DFT results

* Ag3As2O8Sc (space group C2/m, No. 12), substitutional sulfur on the oxygen site (site 1 of 3), 1-in-16 replacement: hybrid DFT (HSE06) unit cell dimension a 9.439 Å, unit-cell parameter b 5.768 Å, c-axis lattice parameter 7.287 Å, average distance from the impurity site to its closest neighbour 2.090 Å, volumetric strain based on volume per atom 3.653 %
* KLaNaNbO5 (space group P4/nmm, No. 129), substitutional hafnium on the niobium site, 1-in-4 replacement: DFT (r2SCAN) unit cell dimension a 5.795 Å, c-axis lattice parameter 8.369 Å, ⟨dNN⟩ (dopant site, 5-fold coordination) 2.023 Å, volumetric strain based on volume per atom 1.137 %
* AgAl4Cu15 (space group P4/mmm, No. 123), substitutional cadmium on the aluminum site (site 1 of 2), 25% Cd doping: DFT (r2SCAN) unit cell dimension a 3.689 Å, c-axis lattice parameter 18.43 Å, ⟨dNN⟩ (dopant site, 12-fold coordination) 2.666 Å, volumetric strain based on volume per atom 2.348 %
* Ti3Ag (space group P4/nmm): DFT (r2SCAN) unit cell dimension a 2.899 Å, c-axis lattice parameter 16.41 Å
* smirnite (Bi2O5Te), substitutional hafnium on the bismuth site (3-fold site), 1-in-8 replacement: r²SCAN+D3(BJ) unit cell dimension a 11.17 Å, unit-cell parameter b 16.22 Å, c-axis lattice parameter 5.490 Å, volumetric strain based on volume per atom -5.175 %
* Hf4ScZn5 (space group P4/mmm, No. 123), substitutional titanium on the scandium site, 1-in-4 replacement: DFT (r2SCAN) unit cell dimension a 3.267 Å, c-axis lattice parameter 16.51 Å, ⟨dNN⟩ (dopant site, 8-fold coordination) 2.796 Å, volumetric strain based on volume per atom -0.818 %
* GaN7Sc6 (space group I4/mmm, No. 139), substitutional carbon on the nitrogen site (site 1 of 4), 7.14% C doping: DFT (r2SCAN) unit cell dimension a 3.175 Å, c-axis lattice parameter 31.21 Å, ⟨dNN⟩ (dopant site, 6-fold coordination) 2.233 Å, volumetric strain based on volume per atom 0.861 %
* LaNa2SbTe4 (space group P2/m, No. 10): DFT (r2SCAN) unit cell dimension a 7.884 Å, unit-cell parameter b 4.533 Å, c-axis lattice parameter 7.932 Å, mass per unit volume 5.069 g cm⁻³, mean NN distance 3.167 Å, conventional unit-cell parameter β 109.2 °
* NbS8Zr3 (space group R-3m, No. 166): r²SCAN+rVV10 unit cell dimension a 7.199 Å, c-axis lattice parameter 17.89 Å, mass per unit volume 3.865 g cm⁻³, mean NN distance 2.516 Å, mean interlayer distance 5.965 Å
* Pt3Se6TaTe2 (space group P3m1, No. 156): r²SCAN+D3(BJ) unit cell dimension a 3.730 Å, c-axis lattice parameter 23.09 Å
* AsCu3S3Se (space group Cm, No. 8), substitutional cadmium on the copper site (site 1 of 2), 1-in-12 replacement: DFT (r2SCAN) unit cell dimension a 7.663 Å, unit-cell parameter b 7.641 Å, c-axis lattice parameter 6.544 Å, ⟨dNN⟩ (dopant site, 4-fold coordination) 2.558 Å, volumetric strain based on volume per atom 3.205 %
* Ni8Pt (space group I4/mmm, No. 139): DFT-PBEsol unit cell dimension a 7.484 Å, c-axis lattice parameter 3.527 Å, mass per unit volume 11.17 g cm⁻³, mean NN distance 2.438 Å, shortest interatomic distance 2.427 Å
* Co4NbNi (space group F-43m, No. 216): DFT (r2SCAN) unit cell dimension a 6.603 Å
* Ni2SbSn2 (space group P-1, No. 2), substitutional arsenic on the antimony site, 1-in-6 replacement: DFT-PBEsol unit cell dimension a 3.951 Å, unit-cell parameter b 5.152 Å, c-axis lattice parameter 9.027 Å, ⟨dNN⟩ (dopant site, 5-fold coordination) 2.478 Å, volumetric strain based on volume per atom -1.122 %
* Sr2Cu4GeP3 (space group P-4m2), As substituting for P (4-fold site), 1 in 12: DFT (r2SCAN) unit cell dimension a 4.145 Å, c-axis lattice parameter 10.01 Å, ⟨dNN⟩ (dopant site, 4-fold coordination) 2.546 Å, volumetric strain based on volume per atom 0.624 %
* AlHfPd5 (space group P4/mmm, No. 123): DFT (r2SCAN) unit cell dimension a 4.007 Å, c-axis lattice parameter 6.929 Å
* Cl2MgO8 (space group P2_1/c, No. 14): hybrid DFT (HSE06) unit cell dimension a 4.940 Å, unit-cell parameter b 8.451 Å, c-axis lattice parameter 8.047 Å
* BiC2GeHf4 (space group P-6m2, No. 187): DFT (r2SCAN) unit cell dimension a 3.363 Å, c-axis lattice parameter 13.87 Å
* Cr2Fe5 (space group I4/mmm): DFT (r2SCAN) unit cell dimension a 2.850 Å, c-axis lattice parameter 19.87 Å, mass per unit volume 7.888 g cm⁻³, mean NN distance 2.450 Å, shortest interatomic distance 2.408 Å
* RhTa2V (space group P4_2/mmc, No. 131), substitutional titanium on the tantalum site, 1-in-16 replacement: DFT (r2SCAN) unit cell dimension a 5.058 Å, c-axis lattice parameter 4.950 Å, ⟨dNN⟩ (dopant site, 14-fold coordination) 2.909 Å, volumetric strain based on volume per atom -0.474 %
* O3SnTa (space group C2, No. 5), substitutional indium on the tin site (site 2 of 2), 1-in-6 replacement: DFT (r2SCAN) unit cell dimension a 5.305 Å, unit-cell parameter b 9.215 Å, c-axis lattice parameter 7.063 Å, ⟨dNN⟩ (dopant site, 2-fold coordination) 2.338 Å, volumetric strain based on volume per atom 0.218 %
* Ca3N8Nb3Ta (space group R-3m, No. 166): DFT (r2SCAN) unit cell dimension a 6.260 Å, c-axis lattice parameter 16.85 Å
* SeSnTe, 2D slab: r²SCAN+rVV10 unit cell dimension a 3.963 Å, geometric thickness (center to center of the outermost atoms) 10.07 Å
* Mo2Se7TeV2 (space group Cm, No. 8): rVV10 unit cell dimension a 26.98 Å, unit-cell parameter b 3.395 Å, c-axis lattice parameter 5.879 Å